DFT results

[DFT (r2SCAN)] CaPdSi3 in I4mm: (ρλ)_max (worst transport axis) = 20.6 ×10⁻¹⁶ Ω m²
[r2SCAN+rVV10] Zr4GeTe5 in C2/m, monoclinic: (ρλ)_max (worst transport axis) = 100 ×10⁻¹⁶ Ω m²